Calculated properties

r2SCAN meta-GGA predicts that hexagonal La2MnCd2P4 [P63/mmc] has a stabilisation energy of spiral magnetic order with respect to the lowest-energy collinear order of 8.9 meV per magnetic atom, a magnitude of the spin-spiral wave vector q of 565 ° per nm, a modulation period of the spiral spin structure of 6 angstrom and a departure from collinearity between the closest mutually rotated neighbouring moments in the spiral of 60 deg.